At the HSE level, NaMnGeF5 in C2/c shows a calculated lowest direct bandgap of 4.90 eV.

According to r²SCAN, rhombohedral Mg$_7$Rh in R-3m has a volume per atom of 20 Å³ per atom.

According to r²SCAN, tetragonal La$_2$Rh$_5$InB$_2$ in P4/mbm has an elastic shear modulus of 52.8 GPa, an E of 142 GPa, a Poisson's ratio of 0.34, a ρ$_{calc}$ of 9.74 g/cc, a modulus of hydrostatic compression of 153 GPa and an A^U of 0.07.

According to r²SCAN, CaCoNi2Ga4 in R-3m has an elastic shear modulus of 51.7 GPa, an E of 130 GPa, a Poisson's ratio of 0.26, a ρ$_{calc}$ of 6.58 g/cc, a modulus of hydrostatic compression of 86.0 GPa and an A^U of 1.5.

At the r²SCAN level, monoclinic Dy$_3$Sc$_2$S$_7$ in C2/m shows an elastic modulus c$_{11}$ of 139 GPa, an elastic modulus c$_{12}$ of 56.5 GPa, an elastic modulus c$_{13}$ of 62.5 GPa, an elastic modulus c$_{22}$ of 175 GPa, an elastic modulus c$_{23}$ of 50.8 GPa and an elastic modulus c$_{33}$ of 141 GPa.

According to r²SCAN, triclinic Ba$_5$Mo$_2$N$_7$ in P-1 has a volume per atom of 20 Å³ per atom.

At the r2SCAN+rVV10 level, tetragonal KHCl$_2$ in I4/mcm shows an energy separation ΔE to the next valence band of 0.00 eV.

At the r2SCAN+rVV10 level, rhombohedral Si$_3$H in R-3m shows a conduction-band density-of-states effective mass of 2.4 m0, an effective density of states at the conduction band edge at room temperature of 9.2e+19 per cm³, an E$_{CB2}$ − E$_{CB1}$ of 0.45 eV, a hole effective mass of 0.52 m0, a m*$_{DOS}$,h of 1.9 m0 and a N$_v$ at room temperature of 6.5e+19 per cm³.

At the r²SCAN level, rhombohedral Ag$_2$F$_3$ in R-3c shows an on-site magnetic moment m_Ag of 0.32 μ_B and an on-site magnetic moment m_F of 0.12 μ_B.

At the r²SCAN level, orthorhombic RbBiCr$_2$O$_8$ in Pnna shows an occupation n_3d per Cr atom of 3.9, a VBM-referenced center of mass of the occupied Cr 3d partial DOS of -3.64 eV, an occupation n_2p per O atom of 4.7 and a VBM-referenced center of mass of the occupied O 2p partial DOS of -2.11 eV.

According to r²SCAN, hexagonal TiNbAlC in P6$_3$mc has a L* (CIELAB colour) of 72, a colour parameter a* of 5, a yellowness (b*) of -4 and a metric chroma C*$_{ab}$ of 6.

At the r²SCAN level, Mg7In3 in C2/m shows an ε$_2$ at 0.5 eV excluding the intraband (Drude) term of 123, an ε$_2$ at 0.75 eV excluding the intraband (Drude) term of 77, an ε$_2$ at 1 eV excluding the intraband (Drude) term of 57, an ε$_2$ at 1.25 eV excluding the intraband (Drude) term of 49, an ε$_2$ at 1.5 eV excluding the intraband (Drude) term of 44 and an ε$_2$ at 2 eV excluding the intraband (Drude) term of 17.

According to r2SCAN+rVV10, orthorhombic Ca$_2$SnSe$_4$ in Pnma has a conduction-band density-of-states effective mass of 2.0 m0, an effective density of states at the conduction band edge at room temperature of 7e+19 per cm³, an E$_{CB2}$ − E$_{CB1}$ of 0.00 eV, a hole effective mass of 1.1 m0, a m*$_{DOS}$,h of 1.4 m0 and a N$_v$ at room temperature of 4.3e+19 per cm³.

At the r²SCAN level, PdAg8Au3 in P2/m shows an occupation n_4d per Pd atom of 9.6, a band center ε_4d − E$_F$ of occupied Pd states of -2.16 eV, an occupation n_4d per Ag atom of 9.9, a band center ε_4d − E$_F$ of occupied Ag states of -4.65 eV, an occupation n_5d per Au atom of 9.8 and a band center ε_5d − E$_F$ of occupied Au states of -4.34 eV.

At the r²SCAN level, monoclinic ZrTi$_5$C$_3$ in C2/m shows a Bader volume averaged over Zr sites of 15.8 Å³, a Bader volume averaged over Ti sites of 12.4 Å³ and a Bader volume averaged over C sites of 15.6 Å³.

At the r²SCAN level, tetragonal WMo$_2$ in I4/mmm shows an electric field gradient V$_{zz}$ at W of -2.32 ×10²¹ V/m², an EFG asymmetry parameter η at the W site of 0.00, an electric field gradient V$_{zz}$ at Mo of 0.51 ×10²¹ V/m², an EFG asymmetry parameter η at the Mo site of 0.00, an abs(C$_Q$) for Mo of 0.269 MHz and a maximum molybdenum nuclear quadrupole resonance (NQR) frequency of 0.081 MHz.

At the r2SCAN+rVV10 level, P2Se in Pm shows a formation energy relative to the convex hull of 69 meV per atom, a crystal binding energy relative to isolated atoms of 3.25 eV/atom and a ρ$_{calc}$ of 3.20 g/cc.

According to r²SCAN, tetragonal Hf$_4$VFe$_5$ in P4/mmm has a real permittivity ε′ at 633 nm of 5.1 and an ε$_2$ at 633 nm of 22.

According to r2SCAN+rVV10, orthorhombic Sc$_4$MgSb$_5$ in Immm has a formation energy from the elements of -0.9 eV/atom.

At the r²SCAN level, orthorhombic Mg$_2$Zn$_5$ in Ibam shows a ρ$_{calc}$ of 5.51 g/cc.

At the r²SCAN level, tetragonal Ca$_2$ScGaO in P4/mmm shows a reflectivity (450 nm) of 43 %, a reflectivity (550 nm) of 50 %, a reflectivity (633 nm) of 55 % and a reflectivity (650 nm) of 54 %.

According to r2SCAN+U+rVV10, hexagonal RbMnCl3 in P63/mmc has a volume dependence of the magnetic moment, ∂ln m/∂ln V of 0.10 and a modulus of hydrostatic compression of 30.3 GPa.

According to r2SCAN+rVV10, C15H12MoN2O6 in P-1 has a formation energy from the elements of -0.4 eV/atom.

According to r²SCAN, monoclinic Ca$_4$Hf$_4$O$_{11}$ in Pm has an electron effective mass along a direction 44° from the reciprocal axis c* of 0.40 m0, a conduction-band effective mass along b of 1.5 m0 and an effective electron mass at 44° to the a direction of 2.8 m0.